DFT results

| Crystal | Symmetry | Method | Remark | Alloy formation enthalpy from the Pm3̄m parent compounds TiFe and TiCo [meV/atom] |
|---|---|---|---|---|
| Ti₂FeCo | P4/mmm | DFT (PBEsol) | doubtful: it includes the strain energy of another functional's geometry | 3.898 |